Simulation summary

Formula; Space group; Theory; Maximum atomic magnetic moment μ_max [μB]; Spontaneous magnetization [T]; Unsigned degree of spin polarisation at EF [%]; Energy gain of the FM state over the most stable alternative spin configuration [meV per magnetic atom]
tetragonal Mn₈FeGe; P4/n; r2SCAN; 3.66; 0.00; 0.0; -177